With rev-vdW-DF2//r2SCAN+rVV10, we obtain for the reaction O-H* + RuCp2 → O-Ru(C5H5)* + CpH (RuCp2 = bis(cyclopentadienyl)ruthenium) at a full inhibitor layer of bis(dimethylamino)dimethylsilane (bound by SiMe2(NMe2)2 + H* → SiC4H12N* + C2H7N; 2.1 per nm²), less one molecule per cell, on amorphous SiO2 with 4.1 OH per nm² (1.45 nm² cell) (remark: not checked against measurements; one patch of a glass that a learned potential made; the reference layer relaxed to a lower form; the slab has a lower form) an ETS relative to the separated reactants of 1.71 eV, an activation barrier relative to the adsorbed state of 2.34 eV, an inhibitor-induced shift in transition-state energy (inhibited minus uninhibited surface, each at its best site) of 1.07 eV, an energy of the adsorbed products relative to the separated reactants of 0.91 eV and a reaction energy from the separated reactants to the separated products of 2.09 eV. With optB88-vdW//r2SCAN+rVV10, we obtain for the reaction HfI4 → HfI3* + I* at a full inhibitor layer of acetic acid (bound by AcOH → C2H3O2* + ½ H2; 6.7 per nm²) on clean (111) surface of copper (1.48 nm² surface unit cell) (remark: not checked against measurements; a higher saddle may lie on the way; from a constrained structure, not a true saddle; the inhibitors move aside, over an unknown barrier; the top may be a constrained point on the way into the layer) an ETS relative to the separated reactants of 0.15 eV and an inhibitor-induced shift in transition-state energy (inhibited minus uninhibited surface, each at its best site) of 2.11 eV. Calculations on the reaction O-H* + MoCl5 → O-MoCl4* + HCl at a full inhibitor layer of CF3C2H4SH (bound by CF3C2H4SH + OH* → C3H4SF3* + H2O; 2.7 per nm²), less one molecule per cell, on amorphous Al2O3 surface with an OH density of 7.2 nm⁻² (1.11 nm² surface unit cell) with HSE06-D3(BJ)//r2SCAN+rVV10 (remark: not checked against measurements; an unconfirmed saddle; its electronic state is in doubt; one patch of a glass that a learned potential made; the slab has a lower form) yield an ETS relative to the separated reactants of -0.44 eV, an activation barrier relative to the adsorbed state of 1.59 eV and an inhibitor-induced shift in transition-state energy (inhibited minus uninhibited surface, each at its best site) of 1.00 eV. Calculations on the reaction [C4H9O3P]H* + MoCl5 → [C4H9O3P]MoCl4* + HCl at a full inhibitor layer of butylphosphonic acid (bound by BuPO3H2 → PC4H10O3* + ½ H2; 5.6 per nm²), less one molecule per cell, on bare TiN(100) slab (1.78 nm² surface unit cell) with rev-vdW-DF2//r2SCAN+rVV10 (remark: not checked against measurements; an unconfirmed saddle) yield an ETS relative to the separated reactants of 0.10 eV. Calculations on the reaction SiH2(g) + Cl* → SiH2Cl* (insertion in a surface bond) at a surface Si atom on Cl-covered Si(110) (1.25 nm² cell) with r2SCAN+rVV10 (remark: not checked against measurements; a structure isn't fully relaxed; includes the strain of a crowded layer) yield an ETS relative to separated reactants of -0.05 eV. Calculations on the reaction O-[C4H12NSi]* + HfCp(OMe)3 → O-Hf(C5H5)(OMe)2* + [C4H12NSi]OMe (HfCp(OMe)3 = (cyclopentadienyl)trimethoxohafnium) at a full inhibitor layer of bis(dimethylamino)dimethylsilane (bound by SiMe2(NMe2)2 + H* → SiC4H12N* + C2H7N; 1.7 per nm²), less one molecule per cell, on amorphous HfO2 surface with an OH density of 6.7 nm⁻² (1.19 nm² surface unit cell) with rev-vdW-DF2//r2SCAN+rVV10 (remark: not checked against measurements; one patch of a glass that a learned potential made) yield an ETS relative to the separated reactants of 0.24 eV, an activation barrier relative to the adsorbed state of 1.79 eV, an energy of the adsorbed products relative to the separated reactants of -0.09 eV and a reaction energy from the separated reactants to the separated products of 0.75 eV. Calculations on the reaction Si-C + H2S → Si-SH + H-C of one molecule with one Si-C bond in hydrogenated amorphous silicon carbonitride (SiCN:H) with 39% H (modelled as Si36N22C28H54) (at one 1.89 Å bond picked for a low transition state and for a low product, with the attacked Si bonded to 1 H, 1 N and 2 C, and the leaving C to 1 H and 3 Si at angles of 90°, 110° and 146° to the bond) with r2SCAN+rVV10 (remark: barely checked against measurements; the glass is a bond-switching model; probably about 0.2 eV too low, to judge by coupled cluster on molecules) yield a barrier height ΔE‡ relative to the infinitely separated molecule and glass of 1.20 eV and an energy barrier relative to the most stable pre-reaction complex at the bond of 1.66 eV. With rev-vdW-DF2//r2SCAN+rVV10, we obtain for the reaction MoO2Cl2 → MoO2Cl* + Cl* at a full inhibitor layer of pyridine (bound by pyridine → C5H4N* + H*; 3.8 per nm²), less one molecule per cell, on bare C54-TiSi2(001) slab (1.57 nm² surface unit cell) (remark: not checked against measurements; from a constrained structure, not a true saddle; the slab has a lower form) an ETS relative to the separated reactants of -4.50 eV. Calculations on the reaction [C6H15O3Si]* + Hf(NMe2)4 → NMe2* + [C6H15O3Si]Hf(NMe2)3* (Hf(NMe2)4 = tetrakis(dimethylamido)hafnium) at a full inhibitor layer of trimethoxy(propyl)silane (bound by Si(nPr)(OMe)3 → SiC6H15O3* + ½ H2; 1.9 per nm²) on clean (0001) surface of ruthenium (1.57 nm² surface unit cell) with optB88-vdW//r2SCAN+rVV10 (remark: not checked against measurements; an unconfirmed saddle) yield an ETS relative to the separated reactants of 1.07 eV and an activation barrier relative to the adsorbed state of 2.03 eV. With PBE0-D3(BJ) on r2SCAN+rVV10 geometries, we obtain for the reaction B-C + H2O → B-OH + H-C of one molecule with one B-C bond in amorphous SiBCN with 8% H (modelled as Si28B24N54C8H10) (lowest found in a search over such bonds) (remark: barely checked against measurements; the glass is a bond-switching model; this glass's gap and easiest reactions may be those of defects; probably about 0.2 eV too low, to judge by coupled cluster on molecules; the molecule may have easier ways to react) a barrier height ΔE‡ relative to the infinitely separated molecule and glass of -0.09 eV. With rev-vdW-DF2//r2SCAN+rVV10, we obtain for the reaction Mo(MeCp)(CO)2(NO) → O* + C8H7MoNO2* (Mo(MeCp)(CO)2(NO) = dicarbonyl(methylcyclopentadienyl)(nitrosyl)molybdenum) at a full inhibitor layer of acetylacetone (enol) (bound by Hacac → C5H7O2* + ½ H2; 3.3 per nm²), less one molecule per cell, on clean (110) surface of molybdenum (1.54 nm² surface unit cell) (remark: not checked against measurements; a spectator ligand has slipped on or left its metal; from a constrained structure, not a true saddle) an ETS relative to the separated reactants of -0.55 eV and an inhibitor-induced shift in transition-state energy (inhibited minus uninhibited surface, each at its best site) of 5.60 eV. With r2SCAN+rVV10, we obtain for the reaction N-[C3H7Cl2Si]* + MoCl5 → N-MoCl4* + [C3H7Cl2Si]Cl at a full inhibitor layer of trichloro(propyl)silane (bound by Si(nPr)Cl3 + H* → SiC3H7Cl2* + HCl; 2.6 per nm²) on amorphous Si3N4 with 4.3 NH2 and 4.3 NH per nm² (1.16 nm² cell) (remark: not checked against measurements; from a constrained structure, not a true saddle; its edge-sharing tetrahedra may be unusually reactive; one patch of a glass that a learned potential made; the slab has a lower form) an ETS relative to the separated reactants of 3.05 eV and an activation barrier relative to the adsorbed state of 3.81 eV. With r2SCAN+rVV10, we obtain for the reaction [C6H5N]H* + MoO2Cl2 → [C6H5N]MoO2Cl* + HCl at a full inhibitor layer of aniline (bound by aniline → C6H6N* + ½ H2; 2.0 per nm²) on clean (0001) surface of cobalt (1.47 nm² surface unit cell) (remark: not checked against measurements; from a constrained structure, not a true saddle) an ETS relative to the separated reactants of -0.89 eV and an activation barrier relative to the adsorbed state of 1.04 eV. Calculations on the reaction [C2H5S]* + Hf(NMe2)4 → NMe2* + [C2H5S]Hf(NMe2)3 (Hf(NMe2)4 = tetrakis(dimethylamido)hafnium) at a full inhibitor layer of diethyl sulfide (bound by Et2S → C2H5S* + C2H5*; 2.7 per nm²) on clean (110) surface of tungsten (1.48 nm² surface unit cell) with optB88-vdW//r2SCAN+rVV10 (remark: not checked against measurements; from a constrained structure, not a true saddle; the constraint may raise the top) yield an ETS relative to the separated reactants of 1.23 eV and an activation barrier relative to the adsorbed state of 2.16 eV. Calculations on the reaction Zr(NMe2)4 → Zr(NMe2)3* + NMe2* (with further changes of bonds; Zr(NMe2)4 = tetrakis(dimethylamido)zirconium) on Cu2O(100) with 5.6×10¹⁴ cm⁻² bridging OH (copper native oxide model) (1.43 nm² surface unit cell) with rev-vdW-DF2//r2SCAN+rVV10 (remark: r2SCAN+rVV10 missed its lab check on barriers; crowded by its periodic images; the saddle may be that of another motion) yield an ETS relative to the separated reactants of -0.63 eV. With r2SCAN+rVV10, we obtain for the reaction Ru(PhEt)(Et-chd) → C16H21Ru* + H* (by C-H scission; Ru(PhEt)(Et-chd) = (1-ethyl-1,4-cyclohexadiene)(ethylbenzene)ruthenium) on clean (111) surface of platinum (1.07 nm² surface unit cell) (remark: this method missed its lab check on barriers; crowded by its periodic images; its electronic state is in doubt) an ETS relative to the separated reactants of -2.80 eV.